Relaxed structures from a DFT study of a free-standing 0.22 nm thick (100) film of TaN (Fm-3m); 1 atomic layer

They can include metastable forms, forms that only their symmetry keeps from distorting, and reference structures, such as a clean host or a free molecule. Many lattices were held, and may come from another functional.

A film (1 N and 1 Ta atoms), relaxed in PBEsol:
2
Lattice="3.111 0 0 0 3.111 0 0 0 15" pbc="T T F"
Ta 0 0 7.5
N 1.556 1.556 7.5

A film (1 N and 1 Ta atoms), relaxed in r2SCAN:
2
Lattice="3.111 0 0 0 3.111 0 0 0 15" pbc="T T F"
Ta 0 0 7.5
N 1.556 1.556 7.5

A film (1 N and 1 Ta atoms, net moment 1.2 μB), relaxed in r2SCAN:
2
Lattice="3.111 0 0 0 3.111 0 0 0 15" pbc="T T F"
Ta 0 0 7.5
N 1.556 1.556 7.5
